Calculated properties

Al7ScN8 (Cm), point defect Cr(i), ordered phase of the alloy; r²SCAN with HSE06 band edges (remark: a lower state may be missing; an unsure finite-size correction; such peaks were too low in GaN); luminescence band maximum for radiative capture of an electron by the defect with charge +3: 2.13 eV
α-TeO2 (P4_12_12), point defect Ge(Te); r²SCAN with HSE06 band edges (remark: such peaks were too low in GaN); luminescence band maximum for radiative capture of a hole by the defect with charge -2: 1.34 eV